First-principles data

DFT-PBEsol run on Pt/Ir(110) (single adatom) (remark: the same calculation in r2SCAN+rVV10 missed its lab check on metal adatoms) finished: adsorption energy relative to the free atom (negative = bound) = -6.629 eV
rev-vdW-DF2 run on Ti₁ on 1.5% biaxially strained (tensile) graphene (remark: the same calculation in r2SCAN+rVV10 missed its lab check on metal adatoms; a closer site of lower spin may have been missed) finished: adsorption energy relative to the free atom (negative = bound) = -1.932 eV
RPBE run on Pb/Ru(0001) (single adatom) (remark: the same calculation in r2SCAN+rVV10 missed its lab check on metal adatoms) finished: adsorption energy relative to the free atom (negative = bound) = -3.585 eV
RPBE run on Na/Au(111) (single adatom) (remark: the same calculation in r2SCAN+rVV10 missed its lab check on metal adatoms) finished: adsorption energy relative to the free atom (negative = bound) = -2.008 eV
RPBE run on single Zn adatom on a pseudomorphic Zn bilayer on the Cu(100) surface (remark: the same calculation in r2SCAN+rVV10 missed its lab check on metal adatoms; a lower site may have been missed; the adatom is metastable, as it's lower once it enters or rearranges the surface; the adatom is partly embedded, or the surface buckles under it; the added element's arrangement is assumed) finished: adsorption energy relative to the free atom (negative = bound) = -0.637 eV
r2SCAN+rVV10 run on Os/Zn(0001) (single adatom) (remark: this method missed its lab check on metal adatoms; the adatom is partly embedded, or the surface buckles under it) finished: adsorption energy relative to the free atom (negative = bound) = -4.585 eV
DFT-PBEsol run on F/Rh(111) (single adatom) (remark: not checked against measurements) finished: adsorption energy relative to the free atom (negative = bound) = -3.938 eV
r2SCAN+rVV10 run on lone Ag atom adsorbed on W(110) with both in-plane lattice constants expanded by 1.5% (remark: this method missed its lab check on metal adatoms) finished: adsorption energy relative to the free atom (negative = bound) = -3.199 eV